compound & symmetry & case & theory & remark & equilibrium activation energy of diffusion by Os vacancies, from its most stable site (Os-rich) [eV] & equilibrium activation energy of diffusion by Al vacancies, from its most stable site (Os-rich) [eV] & equilibrium activation energy of diffusion by Os vacancies, from its most stable site (Al-rich) [eV] & equilibrium activation energy of diffusion by Al vacancies, from its most stable site (Al-rich) [eV] \\
\hline
OsAl & Pm-3m & dissolved Si, rich limits set by the pure elements or spontaneous vacancies, ignoring other compounds & PBEsol on r²SCAN geometries & the same calculation in r2SCAN missed its lab check; this route is in doubt & 4.75 & 6.03 & 2.64 & 6.74 \\